First-principles data

[rev-vdW-DF2] dissociation of adsorbed SiClF2 into adsorbed SiClF and F on Ni/Si-terminated NiSi(010) (b < a < c setting): Si–F distance in the transition state, breaking bond = 2.15 Å, modulus of the imaginary harmonic frequency of the transition structure on a rigid slab = 77 cm-1, Bader charge on the adsorbate in the transition state (net) = -0.57 e, zero-point energy correction to the forward activation energy = -0.03 eV
[rev-vdW-DF2] splitting of adsorbed SiF3CH3 into adsorbed SiF2CH3 and one F adatom on the Si-terminated (112) face of tetragonal MoSi2 precovered with fluorine at an areal density of 14.5 atoms/nm², A = 1.24 nm² (remark: the layer has a lower arrangement that the search missed; the surface itself rearranges; counts from the reactant's rearranged layer; the top may be too high, as its layer is in a higher form than the reactant's; may include a further rebuilding of the surface): Si–F distance in the transition state, breaking bond = 2.41 Å, modulus of the imaginary harmonic frequency of the transition structure on a rigid slab = 119 cm-1, Bader charge on the adsorbate in the transition state (net) = -0.23 e, zero-point energy correction to the forward activation energy = -0.03 eV
[rev-vdW-DF2] SiF3CH3(ads) → SiF2CH3(ads) + F(ads) on Si-terminated PtSi(011) (axes b < a < c): Si–F distance in the transition state, breaking bond = 1.90 Å, modulus of the imaginary harmonic frequency of the transition structure on a rigid slab = 184 cm-1, Bader charge on the adsorbate in the transition state (net) = -0.36 e, zero-point energy correction to the forward activation energy = -0.04 eV
[rev-vdW-DF2] the reaction SiF2CH3* → SiFCH3* + F* on Si-terminated NbSi2(10-12): Si–F distance in the transition state, breaking bond = 2.31 Å, modulus of the imaginary harmonic frequency of the transition structure on a rigid slab = 97 cm-1, Bader charge on the adsorbate in the transition state (net) = -0.81 e, zero-point energy correction to the forward activation energy = -0.04 eV